DFT-r2SCAN gives LiAuGe2Cl6 [No. 205] (window: 120 400) a Raman efficiency of the most intense line between 120 and 400 cm⁻¹ of 321.2 10⁻⁹ per cm and steradian, a Raman efficiency summed over all non-longitudinal modes between 120 and 400 cm⁻¹ of 1292.6 10⁻⁹ per cm and steradian, an area of the most intense Raman band in the 120–400 cm⁻¹ range as a percentage of the full-spectrum area of 19 % and a maximum phonon frequency ω_max at the Gamma point (no NAC) of 387 1/cm.